First-principles data

TiVO<sub>3</sub> (R-3, rhombohedral)
functional: r2SCAN linear response
magnon bandwidth from linear-response theory: 196 meV

rhombohedral Bi<sub>2</sub>Te<sub>3</sub> (R-3m, rhombohedral)
functional: r2SCAN+rVV10
calculated ΔE (lowest direct gap − fundamental gap, free-standing 1L): 0.20 eV
isolated-layer ionization energy IE (work function if metallic): 5.63 eV
vacuum level difference across the freestanding monolayer: 0.00 eV
calculated ΔE<sub>g</sub> (free-standing 1L − bulk): 0.61 eV
2D magnetization M<sub>2D</sub> of a freestanding layer: 0 μB per nm²

RbAgCl<sub>2</sub> (P4/nmm, tetragonal)
functional: r2SCAN+rVV10
average volume per atom: 29 Å3/atom

CdCr<sub>2</sub>SeS<sub>3</sub> (Imm2, orthorhombic)
functional: HSE
HSE06 band gap reduction on ferromagnetic spin alignment: 0.32 eV
HSE06 electronic gap with all magnetic moments aligned parallel: 1.72 eV

Pd(BF4)F (P21)
functional: r²SCAN
ΔH<sub>f</sub>: -2.3 eV per atom

TlPb<sub>2</sub>LuS<sub>4</sub> (Cmmm, orthorhombic)
functional: r2SCAN+rVV10
ΔH<sub>f</sub>: -1.2 eV per atom

Pb<sub>3</sub>La<sub>2</sub>Cl<sub>12</sub> (P-3, trigonal), spin-unpolarized
functional: r2SCAN+rVV10
crystallographic density D<sub>x</sub>: 4.95 g/cm³
cohesive energy (E<sub>coh</sub>): 4.08 eV per atom

Li3Pt2Cu3Au4 (P4/mmm)
functional: r²SCAN
magnetization M: 0.0 μ_B/atom

CuAlPN<sub>3</sub> (C222<sub>1</sub>, orthorhombic)
functional: DD-r2SCANH with spin-orbit coupling
calculated energy gap: 3.5 eV

Zr<sub>4</sub>Tc (I4/m, tetragonal)
functional: GGA-PBE
ΔH<sub>f</sub>: -0.2 eV per atom

LaRhPtGeSi (P4/nmm, tetragonal)
functional: r²SCAN
ΔH<sub>f</sub>: -1.1 eV per atom

NiCo<sub>3</sub>O<sub>4</sub> (Pmn2<sub>1</sub>, orthorhombic)
functional: r2SCAN+U
magnetization M: 0.1 μ_B/atom

NaNi4P3 (P4/mmm)
functional: r²SCAN
ΔH<sub>f</sub>: -0.6 eV per atom

P<sub>4</sub>S<sub>6</sub>I<sub>2</sub> (P1, triclinic)
functional: r2SCAN+D4
crystallographic density D<sub>x</sub>: 2.58 g/cm³
decomposition energy ΔE<sub>d</sub> (compound minus competing phases): 78 meV atom⁻¹

Na3ScCl6 (P42/mmc)
functional: HSE
calculated direct band gap: 5.33 eV

Mg<sub>2</sub>VCl<sub>6</sub> (P-31m, trigonal)
functional: r2SCAN+U+rVV10
ΔH<sub>f</sub>: -2.0 eV per atom